Task: estimate the r²SCAN result for AlInScAg (Pmmm, orthorhombic) (+0.75% [010] uniaxial strain).
Answer: cell parameter a 4.282 Å, b 4.241 Å, unit-cell edge length c 4.277 Å, D_calc 6.300 g/cm^3, average distance from each atom to its closest neighbor 3.011 Å and minimum distance from Ag to its nearest neighbors 3.011 Å

Task: estimate the PBEsol result for Pd4FeMn3 (P2/m, monoclinic) (under biaxial strain of -1% in the (001) plane).
Answer: cell parameter a 4.454 Å, b 2.816 Å, unit-cell edge length c 9.043 Å, D_calc 9.669 g/cm^3, average distance from each atom to its closest neighbor 2.628 Å and minimum distance from Pd to its nearest neighbors 2.622 Å

Q: What does PBEsol give for Al4Ni2PtCo (P4mm, tetragonal)?
A: The cell parameter a is 2.882 Å, the unit-cell edge length c is 11.82 Å, the D_calc is 8.107 g/cm^3 and the average distance from each atom to its closest neighbor is 2.492 Å.

Task: estimate the r2SCAN+D3(BJ) result for C32H16O6 (P21/c) (at 1 GPa).
Answer: cell parameter a 7.268 Å, b 6.931 Å, unit-cell edge length c 20.59 Å, D_calc 1.629 g/cm^3, average distance from each atom to its closest neighbor 1.179 Å and minimum distance from C to its nearest neighbors 1.078 Å

Q: What does r2SCAN+rVV10 give for ZrV4S10 (P-3m1, trigonal)?
A: The cell parameter a is 3.359 Å, the unit-cell edge length c is 28.52 Å, the D_calc is 3.668 g/cm^3, the average distance from each atom to its closest neighbor is 2.406 Å, the minimum distance from S to its nearest neighbors is 2.381 Å and the longest S bond length in the first coordination shell is 2.505 Å.

Q: What does r²SCAN give for Cr6Al2GaB6 (C2/m) (+3% biaxial strain in the (100) plane)?
A: The cell parameter a is 6.482 Å, the b is 11.31 Å, the unit-cell edge length c is 4.248 Å, the D_calc is 5.662 g/cm^3, the average distance from each atom to its closest neighbor is 2.025 Å and the minimum distance from Al to its nearest neighbors is 2.323 Å.

Task: estimate the r²SCAN result for Pt3Ti3GeSi2 (Imm2, orthorhombic).
Answer: cell parameter a 4.168 Å, b 12.51 Å, unit-cell edge length c 5.898 Å, D_calc 9.263 g/cm^3 and average distance from each atom to its closest neighbor 2.527 Å

Q: What does PBEsol give for Al4PtCoRh2 (R-3m, rhombohedral)?
A: The cell parameter a is 4.189 Å, the unit-cell edge length c is 20.55 Å, the D_calc is 9.053 g/cm^3, the average distance from each atom to its closest neighbor is 2.505 Å, the minimum distance from Al to its nearest neighbors is 2.471 Å and the longest Al bond length in the first coordination shell is 3.082 Å.